RPBE on r2SCAN+rVV10 geometries predicts that single Y atom on free-standing monolayer 1H-MoSe2 with one Se of the top layer substituted by O (remark: not checked against measurements; assumes that the spin changes freely) has a through-plane migration barrier across the sheet from the deepest site of 2.37 eV. RPBE on r2SCAN+rVV10 geometries predicts that lone scandium atom on a free-standing one-layer 1H-MoSe2 membrane with a small pore of two neighbouring missing Se columns (remark: not checked against measurements; assumes that the spin changes freely; leaving the opening costs more) has a through-plane migration barrier across the sheet from the deepest site of 1.55 eV. HSE06+rVV10 on r2SCAN+rVV10 geometries predicts that one Au atom on a free-standing trigonal-prismatic (1H) MoTe2 monolayer lacking one Te atom in the upper face and the Te atom directly beneath it (remark: not checked against measurements; leaving the opening costs more; at its deepest site the atom has taken the place of one Mo, which it pushed off) has a through-plane migration barrier across the sheet from the deepest site of 0.69 eV. HSE06+rVV10 on r2SCAN+rVV10 geometries gives single Ca atom on freestanding monolayer 1H-MoTe2 with a V_Mo defect (remark: not checked against measurements; leaving the opening costs more) a through-plane migration barrier across the sheet from the deepest site of 2.53 eV. RPBE on r2SCAN+rVV10 geometries gives Ag adatom on freestanding pristine 1H-MoS2 monolayer, biaxially stretched by 2% (remark: not checked against measurements) a through-plane migration barrier across the sheet from the deepest site of 5.36 eV.